First-principles data

An antimony-on-germanium substitution in Co4Ga3Ge [R3, rhombohedral] (site fraction 1/4) was studied in DFT-PBEsol, where its near-Fermi-level density of states (DOS, window half-width ≈ 0.4 eV) equals 0.859 states/eV per atom, its near-EF spin polarization equals -29.80 % and its maximum local spin moment equals 0.659 μB. Within DFT-r2SCAN, a lanthanum-on-vanadium substitution (12-fold site) in V5Se4 [I4/m, tetragonal] (site fraction 1/15) is found to have a near-Fermi-level density of states (DOS, window half-width ≈ 0.4 eV) of 0.822 states/eV per atom. Within MS0, a tellurium-on-selenium substitution in ordered PdSe0.5S1.5 [P21, monoclinic] (site fraction 1/4) is found to have a near-Fermi-level density of states (DOS, window half-width ≈ 0.4 eV) of 0.095 states/eV per atom. Al substituting for Si (site 4 of 5) in W4GeSi7 [P4mm] (1 in 28) was studied in DFT-HSE06, where its near-Fermi-level density of states (DOS, window half-width ≈ 0.4 eV) equals 0.118 states/eV per atom. Within rev-vdW-DF2, In substituting for Ga in GaSn2Sb [I-42d] (1 in 8) is found to have a near-Fermi-level density of states (DOS, window half-width ≈ 0.4 eV) of 0.107 states/eV per atom. Within DFT-r2SCAN, Nb2Ta3Al [R-3m, rhombohedral] is found to have a near-Fermi-level density of states (DOS, window half-width ≈ 0.4 eV) of 0.889 states/eV per atom. Within DFT-PBEsol, a neutral niobium monovacancy in NbVFe2 [P4/mmm, tetragonal] (simulation box of 32 atoms) (remark: doubtful: it relaxed to a cell whose proportions differ from the given one's by over 8%) is found to have a near-Fermi-level density of states (DOS, window half-width ≈ 0.4 eV) of 1.007 states/eV per atom, a near-EF spin polarization of 6.44 %, a total spin magnetic moment of the cell of 1.633 μB and a maximum local spin moment of 0.291 μB. ordered Zr0.5Ti0.5Si0.5Ge0.5 [Pm, monoclinic] was studied in DFT (LDA) (remark: doubtful: the average over energy may be far from the value at the Fermi level itself, and can even change the other way), where its near-Fermi-level density of states (DOS, window half-width ≈ 0.4 eV) equals 0.443 states/eV per atom.